hexagonal CsVCl3 in P63/mmc; r2SCAN (remark: not the ground state); largest spin moment on one atom 2.617 μB; vs experimental value: ordered moment 1.97 μB (CsNiCl3 type, for V)